Q: What does r²SCAN + spin-orbit coupling give for LiTlZnTe2 (C2/m)?
A: The band gap Eg including spin-orbit coupling (r2SCAN) is 1.29 eV.

Task: estimate the r²SCAN+rVV10 result for KAlH4P4O14 (P-1).
Answer: ⟨V_Bader⟩(K) 19.7 Å3, ⟨V_Bader⟩(Al) 3.1 Å3, ⟨V_Bader⟩(H) 1.2 Å3, ⟨V_Bader⟩(P) 2.8 Å3 and ⟨V_Bader⟩(O) 15.7 Å3

Q: What does HSE06 give for InCl3 (R-3)?
A: The calculated bandgap is 5.04 eV.

Task: estimate the r2SCAN result for Sn3CoZr5 (#193).
Answer: Zr 4d PDOS at EF (states/eV/Zr atom) 0.96, Co 3d PDOS at EF (states/eV/Co atom) 0.82, Sn 5s PDOS at EF (states/eV/Sn atom) 0.013 and Sn 5p PDOS at EF (states/eV/Sn atom) 0.15

Q: What does r2SCAN give for Ga4Ru4Y3 (#217)?
A: The ħω_p (intraband, unscreened) is 2.37 eV, the energy of the lowest plasmon mode is 13.30 eV, the solar absorptivity of the opaque material is 44 %, the T_vis of a 10 nm film is 30 % and the mean ε2 over 800–2500 nm (interband only, no Drude term) is 44.

Q: What does r2SCAN give for NbTi2Hf (#11)?
A: The density of states at the Fermi energy including spin-orbit interaction is 1.08 per eV per atom and the E_coh (SOC) is 5.35 eV per atom.

Task: estimate the r²SCAN+rVV10 result for hexagonal GaTe (P63/mmc).
Answer: in-plane (ab) electron effective mass 0.26 m0 and electron effective mass along the c axis 0.30 m0

Task: estimate the r²SCAN + spin-orbit coupling result for PuSrBaO6 (#149).
Answer: SOC-induced valence-band spin splitting 99 meV, spin-splitting parameter α of the valence band 0.27 eV Å and conduction-band spin splitting 15 meV